Calculated properties

Q: What does r²SCAN give for lacunar spinel AlV4S8 (space group #216)?
A: The calculated band gap is 0.00 eV.

Q: What does GGA-PBE give for Ti2CaBaO6 (space group #38) (+2% biaxial strain in the (001) plane) (remark: without LO-TO splitting)?
A: The top optical phonon is 673 cm-1.

Q: What does r²SCAN give for Ge3Sb2S3Te3 (space group #8) (+1.5% biaxial strain in the (100) plane, other dimensions held)?
A: The energy relative to the unstrained cell is 2.427 meV/atom and the mean in-plane stress, positive in tension is 0.971 GPa.

Task: estimate the r²SCAN result for ZnBaOS (space group #63) (-3% uniaxial strain along [100], other dimensions held).
Answer: energy relative to the unstrained cell 7.969 meV/atom and uniaxial stress, positive in tension -4.492 GPa

As measured, unstrained BeO (P63mc) has a band gap of 10.5 eV.
Task: estimate the HSE06@PBE result for wurtzite BeO (space group #186) (+2% uniaxial strain along [11-20]).
Answer: calculated smallest direct gap 9.339 eV

Task: estimate the r²SCAN result for a sheet of SnSiS2Se2 (+3% biaxial strain in its plane) (remark: doubtful).
Answer: electron affinity 5.96 eV

Task: estimate the GGA-PBEsol result for WMoGeSi3 (space group Amm2) (-0.5% biaxial strain in the (100) plane).
Answer: volume 13.6 Å³/atom

Q: What does PET-OMAD-S+D3(BJ) (machine-learned potential) give for Ga8N5P3 (space group #156) (+3% biaxial strain in the (0001) plane)?
A: The volume is 14.5 Å³/atom.

Q: What does GGA-PBE give for Al3In5N4P4 (space group #156) (+2% biaxial strain in the (0001) plane)?
A: The lattice constant a is 3.822 Å, the lattice constant c is 24.44 Å, the density is 4.486 g/cm³, the mean distance to the nearest neighbour is 2.230 Å, the shortest distance from In to its first shell of neighbours is 2.182 Å and the longest distance from In to its first shell of neighbours is 2.476 Å.

Task: estimate the LDA result for CuNi2Ru (space group #65).
Answer: volume 11.1 Å³/atom

Q: What does GGA-PBE give for Mo2TaTi (space group #225)?
A: The lattice constant a is 6.401 Å, the density is 10.65 g/cm³ and the mean distance to the nearest neighbour is 2.772 Å.

Q: What does GGA-PBEsol give for Hf2SnCaO6 (space group #123)?
A: The lowest optical phonon at the zone centre (negative if imaginary) is -166.4 cm⁻¹, the mean electronic relative permittivity is 5.804, the long-wavelength refractive index (mean over directions) is 2.409 and the birefringence (extraordinary less ordinary index) is -0.077.

Task: estimate the MS2 result for AlB3P4 (space group P-43m).
Answer: calculated smallest direct gap 1.348 eV

Task: estimate the CHGNet 0.3.0 (machine-learned potential) result for LaY3O6 (space group R3) (-1.5% biaxial strain in the (0001) plane).
Answer: energy relative to the unstrained cell 4.507 meV/atom and mean in-plane stress, positive in tension -3.110 GPa

Task: estimate the CHGNet 0.3.0 (machine-learned potential) result for Sn5Ba (space group #191).
Answer: volume 32.7 Å³/atom

Task: estimate the PET-MAD-S 1.6 (machine-learned potential) result for Al3In2P2As3 (space group #44).
Answer: energy of formation -0.53 eV/atom